Computed values

K4NaTlO4 (I222)
functional: DFT (r2SCAN)
volumetric mass density: 3.85 g/cm³
crystal binding energy relative to isolated atoms: 3.05 eV per atom

NaPdF4 (P21/c)
functional: DFT (r2SCAN)
volumetric mass density: 4.19 g/cm³
energy relative to competing phases: 10 meV per atom
crystal binding energy relative to isolated atoms: 3.48 eV per atom